Computed values

formula; symmetry; system; functional; remark; result
CH3CCHN(CH3)CH3(ads) → CH3CCN(CH3)CH3(ads) + H(ads) on NiAl(110) with mixed Al/Ni termination; -; -; RPBE//rev-vdW-DF2; not checked against measurements; reaction energy (each species adsorbed separately) 0.00 eV
H-passivated Si(100)-2×1 with each dimer atom bonded to one H; -; reaction Si-H* + B2H6 → Si-B2H5* + H2, 1.18 nm² of surface per supercell; HSE06-D3(BJ)//r2SCAN+rVV10; "not checked against measurements; other bonds change too; the gaseous product is hardly bound there"; reaction energy (from the separated reactants to the adsorbed products) 1.00 eV
MoF6* + Al* → MoF5* + AlF* step on the (110) surface of Mo; -; -; optB88-vdW//rev-vdW-DF2; "the same calculation in rev-vdW-DF2 missed its lab check; an adsorbed state has a lower form, perhaps behind a barrier; the barrier may be too low, as DFT didn't follow the whole path"; activation barrier from the separately adsorbed reactants 0.20 eV
monoclinic HfO2; P21/c; C on O's site next to W on Hf's site, charge -1, at a 4-fold site of O, C1 symmetry, atom: the defect's C, with 1 W, 3 Hf and 4 O as neighbours; DFT-r2SCAN; -; "single-atom (Einstein) wavenumber (stiffest axis, with all other atoms held) 940 cm-1; single-atom (Einstein) wavenumber (middle axis, with all other atoms held) 561 cm-1; single-atom (Einstein) wavenumber (softest axis, with all other atoms held) 522 cm-1"
underdense amorphous InGaZnO4 of density 5.24 g/cm³; -; In atom (bonded to 5 O at 2.08 to 2.31 Å), no defects, quench #6; DFT-r2SCAN; "such values missed their lab check, which had only other elements; a learned potential made the glass"; "quadrupole coupling C_Q of ¹¹⁵In 349 MHz; field-gradient asymmetry η 0.59"
solid Ga(tBu-dad)I2; -; molecular solid, SG P21, 2 f.u./primitive cell; r2SCAN-D4//rev-vdW-DF2; the same calculation in rev-vdW-DF2 missed its lab check on differences between like compounds; "static sublimation energy (no vibrations) 94.7 kJ/mol; sublimation enthalpy at 298 K (estimated as the static energy minus 2RT) 89.8 kJ/mol; D4 dispersion part of the static sublimation energy 60.4 kJ/mol"
gas-phase dissociation InMe2⁺ → InMe + CH3⁺; -; -; ωB97M-V//ωB97X-D3(BJ); not checked against measurements; dissociation energy at 0 K 5.04 eV
GaAs; -; Ti_i center, ground-state configuration in each charge state; DFT-HSE06; -; "relaxation volume (charge +2, Fermi level at the valence band top) 15.9 Å³; relaxation volume (charge +2, Fermi level at the conduction band bottom) 53.4 Å³; slope of the formation energy with tensile biaxial strain in the (001) plane (charge +2, Fermi level at the valence band top) -82 meV/%; slope of the formation energy with tensile strain under uniaxial stress along [110] (charge +2, Fermi level at the valence band top, minimum over orientations) -43 meV/%; slope of the formation energy with tensile strain under uniaxial stress along [110] (charge +2, Fermi level at the valence band top, maximum over orientations) -38 meV/%"
isolated Ag atom on substrate-free 1H-WSe2 single layer with two side-by-side through-thickness Se divacancies; -; -; HSE06+rVV10 on r2SCAN+rVV10 geometries; the same calculation in r2SCAN+rVV10 missed its lab check; "binding energy (at its deepest site, against the free atom, positive if bound) 2.71 eV; energy relative to the free atom (at the transition state for passing through) -0.81 eV; energy relative to an adatom on the pristine sheet (at its deepest site) -2.10 eV; energy relative to an adatom on the pristine sheet (at the transition state for passing through) -0.21 eV"
TiAl3; #139; interstitial H (H_i) diffusion, highest saddle point along the three-dimensional migration path, H with 3 Al in its first coordination shell; DFT-r2SCAN; -; "shortest H-Al distance 1.69 Å; distance of H from the nearest ideal Al site 1.48 Å; length of H's hop 1.94 Å"
gas-phase negative ion formation via e⁻ + SiHCl2I → SiCl2I⁻ + H; -; -; CCSD(T)//ωB97X-D3(BJ); not checked against measurements; thermochemical threshold energy at 0 K 0.73 eV
F-atom loss on electron ionization of gaseous CF3OCH3 (products: CH3OCF2⁺ + F + 2 e⁻); -; parent molecule: methyl trifluoromethyl ether; ωB97M-V//ωB97X-D3(BJ); -; thermochemical threshold energy at 0 K 12.61 eV
indium gallium oxide (amorphous, 1 In per 1 Ga); -; O atom (neighbours In at 2.18 Å (which has 6 O), In at 2.21 Å (6 O), In at 2.28 Å (7 O), In at 2.30 Å (6 O)), no defects, quench #4; r2SCAN ΔSCF; "not checked against measurements; a learned potential made the glass"; core-level O 1s binding-energy shift (relative to its element's mean in the defect-free film) -0.16 eV
an isolated pair of neutral Ge and Ru atoms; -; lowest electronic state found; scalar-relativistic r2SCAN; -; "highest occupied orbital energy (0.3 Å apart) -4.02 eV; highest occupied orbital energy (0.35 Å apart) -5.03 eV; highest occupied orbital energy (0.4 Å apart) -5.35 eV; highest occupied orbital energy (0.45 Å apart) -5.46 eV; highest occupied orbital energy (0.5 Å apart) -3.97 eV; highest occupied orbital energy (0.6 Å apart) -4.36 eV"
amorphous Si3N4 with 4.3 NH2 and 4.3 NH per nm²; -; "reaction [C2H3O2]* + MoO2Br2 → Br* + [C2H3O2]MoO2Br at a full inhibitor layer of acetic acid (bound by AcOH + NH2* → C2H3O2* + NH3; 4.3 per nm²), 1.16 nm² cell"; r2SCAN+rVV10; "not checked against measurements; its edge-sharing tetrahedra may be unusually reactive; one patch of a glass that a learned potential made; the separated products may be too high; the slab has a lower form"; reaction energy (from the separated reactants to the separated products) 0.59 eV
the reaction SiH2(CH3)2* → SiH(CH3)2* + H* on Ir(111); -; -; optB88-vdW//rev-vdW-DF2; "the same calculation in rev-vdW-DF2 missed its lab check; it probably has a faster way to split; no saddle, as the path falls straight to the products; a reactant or product has no intact minimum"; energy of the proposed path's top relative to the gas-phase reactant -0.43 eV
gaseous SiHClBr2; -; name: dibromochlorosilane; ωB97M-V//ωB97X-D3(BJ); -; "vertical ionization energy 10.93 eV; adiabatic ionization energy 10.38 eV"
gaseous ZnMe(OEt); -; -; PBE0-D3(BJ); -; "dipole moment 1.47 D; HOMO energy -7.06 eV; calculated HOMO-LUMO gap 6.63 eV; zero-point energy 276.1 kJ/mol; standard entropy at 298 K 381 J/(mol K); harmonic wavenumber of the strongest infrared band 1181 cm-1"
self-supporting (112)-cut sheet of tetragonal anatase (I41/amd) TiO2 made up of 6 layers of cations; -; HF coverage of 3 per 29 Å² on each side; HSE06 on r2SCAN+rVV10 geometries; not checked against measurements; "surface energy (mean of both faces, relative to the crystal and free HF at 0 K) -0.94 J/m²; energy change from the bare film (per HF taken up, negative if favorable) -1.099 eV"
gas-phase dissociative ionization e⁻ + Ru(allyl)2(cod) → Ru(allyl)(cod) + allyl⁺ + 2 e⁻; -; cod: 1,5-cyclooctadiene; PBE0-D3(BJ)//ωB97X-D3(BJ); not checked against measurements; thermochemical threshold energy at 0 K 10.46 eV
interstitial H in amorphous In-Ga-Zn oxide (In:Ga:Zn = 1:2:1); -; 171-atom sample no. 8; DFT-r2SCAN; "a learned potential made the glass; not checked against measurements; the RPA puts such levels lower in energy"; "transition level below conduction band (+1/-1, between each charge's most stable site, counting only the hydride at -1) -0.61 eV; transition level below conduction band (+1/-1, between each charge's most stable site) -0.36 eV"
Pca21-phase HfO2 doped with 6.25% Al and 3.12% Si (cation-site basis) and containing 1.56% compensating O vacancies (O-site basis); -; 0 GPa, one Hf29Al2SiO63 quasirandom supercell, spatially uniform +P to −P switching, tetragonal pathway; r2SCAN+rVV10; "not checked against measurements; the tetragonal structure is distorted"; "switching barrier 67.0 meV per formula unit; energy of the reversed state relative to the start, with the dopants left in place 56.0 meV per formula unit; spontaneous polarization (half the charge switched along c) 38.2 μC/cm²"
wurtzite Al0.75Sc0.25N(0001) thin-film capacitor with its top and bottom Cu(111) electrodes shorted together; -; single-domain ordered alloy film of 8 cation planes, less abundant cation in zigzag chains, atomically sharp contacts to fcc copper strained to the film, first plane at the interface P points away from; r2SCAN+rVV10; not checked against measurements; "out-of-plane polar cation-anion offset in cation plane 1 0.55 Å; out-of-plane polar cation-anion offset in cation plane 2 0.55 Å; out-of-plane polar cation-anion offset in cation plane 3 0.55 Å; out-of-plane polar cation-anion offset in cation plane 4 0.55 Å; out-of-plane polar cation-anion offset in cation plane 5 0.55 Å; out-of-plane polar cation-anion offset in cation plane 6 0.55 Å"
SiI2N(C(CH3)(NCH3))(CH3)/δ-Ni2Si(100) (Ni-terminated, cell axes b < a < c); -; -; RPBE//rev-vdW-DF2; "the same calculation in rev-vdW-DF2 missed its lab check; some starts fell apart, so it may be short-lived"; formation energy (against CH4(g), NH3(g), SiH4(g), HI(g) and H2(g)) 2.86 eV